Simulation summary

Hf(OiPr)4 adsorbed on W(110), with half a layer of O in threefold hollows (2×1), coverage 0.59 per nm², intact
functional: rev-vdW-DF2
shortest Hf_ads–O_surf bond distance: 2.19 angstrom

SiMe4 adsorbed on amorphous SiO2 with 4.1 OH per nm², coverage 0.69 per nm², intact
functional: RPBE-D3//r²SCAN+rVV10
remark: the same calculation in r2SCAN+rVV10 missed its lab check; one small patch, and a learned potential made the glass; the surface is metastable, as it has a lower form
E$_{ad}$ (negative values indicate attraction to the surface): -0.63 eV